First-principles data

r2SCAN+rVV10 gives the reaction TaCl5 → TaCl4* + Cl* on bare (111) face of copper (0.88 nm² cell) a Bader partial charge on the reacting Cu atom in the transition-state structure of 0.13 e, a Bader partial charge on the reacting Ta atom in the transition-state structure of 2.12 e and a Bader partial charge on the reacting Cl atom in the transition-state structure of -0.58 e.